Q: What does r²SCAN give for the (10-11) surface of TiNbAlC in P-3m1?
A: The surface energy is 2.33 J/m².

Task: estimate the r²SCAN+U+rVV10 result for CuVO4 in Imma.
Answer: density 4.65 g/cm³ and energy above competing phases 130 meV/atom